[PBEsol] CaLaS2F (space group P4/nmm): lowest optical phonon frequency at Γ (imaginary shown as negative) = -35.88 cm^-1